Computed values

According to r2SCAN, the 12 non-hydroxyl O atoms (those within 4 Å of the defect) at interstitial H (charge -1; as a hydroxyl; nearest metals In at 2.6 Å, In at 2.6 Å, Zn at 2.7 Å, Zn at 2.8 Å and Zn at 3.0 Å) in amorphous In-Ga-Zn oxide (In:Ga:Zn = 2:1:2) (remark: not checked against measurements; a learned potential made the glass; it may ionize in a larger cell; metals trap two of the electrons, and in HSE06 such forms are almost never as stable as charge +1; includes a lasting rearrangement of the glass; without the cell's charged background, about 0.2 eV higher per unit of positive charge) has a mean O 1s binding energy shift in the initial-state approximation, relative to the same atoms without the defect of -0.03 eV.

According to transition-state theory on r2SCAN+rVV10, the reaction Si-CH3 + HCl → Si-Cl + CH4 of one molecule with one Si-CH3 bond in Si30C10O55H30 model of organosilicate glass (SiCOH) with a methyl-to-silicon ratio of 1:3 (for one 1.84 Å Si–C bond selected for low product energy, attacked Si coordinated by 3 O and 1 C, leaving C by 3 H and 1 Si, at 111°, 111° and 111° to the breaking bond) (remark: not checked against measurements; the glass is a bond-switching model; may be several orders of magnitude too high; no tunnelling or back reaction) has a decadic logarithm of the rate coefficient in s⁻¹ for a molecule in the site neighbouring the bond at 25 °C of -25.2 and a log₁₀ of the pseudo-first-order rate constant per bond in s⁻¹, in equilibrium with gas at 1 bar and 25 °C of -25.7.